Compound & Case & Method & Remark & ⁶⁷Zn NMR quadrupolar coupling parameter C_Q [MHz] & Asymmetry η_Q of the quadrupole coupling tensor \\
\hline
low-density amorphous InGaZnO4 (4.75 g/cm³) & Zn atom (bonded to 4 O; 3.62 Å from the defect) at an O vacancy (charge 0; the missing O was bonded to 2 In and 1 Zn; nearest metals In at 2.1 Å, In at 2.2 Å, Zn at 2.5 Å, Zn at 2.8 Å and Zn at 3.6 Å) & r²SCAN & such values missed their lab check; a learned potential made the glass & 15.3 & 0.59 \\